DFT results

| compound | case | functional | remark | ΔBE(Al 2p3/2) vs. the substrate peak [eV] |
|---|---|---|---|---|
| AlN(0001), with three F for every four top Al atoms | surface Al atom (bonded to 3 N and F; 1.8 Å below the adsorbate-free surface's top heavy atom; one of 3 alike) beside reacted SiMe3Cl (split into C3H9Si (on F) and Cl (on Al)), coverage 1.00 per nm² | PBEsol ΔSCF on r²SCAN+rVV10 geometries | its lab check passed, but had no case like this; the slab has an unscreened polarization field; the slab's own field lowers the top's lines by roughly 0.55 eV against the substrate's; other products may be lower | 0.87 |
| Al2O3 (amorphous, 7.2 surface OH per nm²) | Al atom (in C2H6Al; bonded to 2 C, and to 2 O of the surface) of the adsorbed product of the step O-H* + AlMe3 → O-AlMe2* + CH4, coverage 0.90 × 10¹⁴ cm⁻² | HSE06 ΔSCF on r²SCAN+rVV10 geometries | its lab check passed, but had no case like this; one small patch, and a learned potential made the glass; the surface is metastable, as it has a lower form; the product may have lower forms | -0.60 |